Simulation summary

- a-HfO2 with an OH site density of 6.7 sites/nm², reaction O-H* + GaCl3 → O-GaCl2* + HCl, 1.19 nm² surface unit cell, gas-phase pressure of 10 Pa: transition-state theory on HSE06-D3(BJ)//r²SCAN+rVV10 (remark: r2SCAN+rVV10 missed its lab check on sticking probabilities; a lower path may exist; an upper limit; includes a surface proton's move; one patch of a glass that a learned potential made; the products lie above the transition state; the saddle covers only an earlier part of the step; with estimated vibrations) Arrhenius activation energy of the reaction from the adsorbed state at 250 °C 1.20 eV, log10[k(250 °C)/s⁻¹] for the adsorbed precursor state reacting 0.7
- clean tungsten (110) surface, reaction W(CO)6 → W(CO)5* + CO* at a full inhibitor layer of aniline (bound by aniline → C6H6N* + ½ H2; 2.7 per nm²), less one molecule per cell,, 1.48 nm² surface unit cell, gas-phase pressure of 10 Pa: transition-state theory on rev-vdW-DF2//r²SCAN+rVV10 (remark: not checked against measurements; from a constrained structure, not a true saddle; other bonds change too; the top may be a constrained point on the way into the layer; with estimated vibrations) log10 of net reaction events per site per second at 150 °C, disregarding competing reactions 2.7, log10 of net reaction events per site per second at 250 °C, disregarding competing reactions 2.1, log10 of net reaction events per site per second at 350 °C, disregarding competing reactions 1.7